Computed values

1. Ni₃Si in No. 221: LDA bulk modulus K 265 GPa
2. 9R Li: PBE+D3 bulk modulus K 15 GPa [experiment: Li (Im-3m): bulk modulus 11.6 GPa (isothermal)]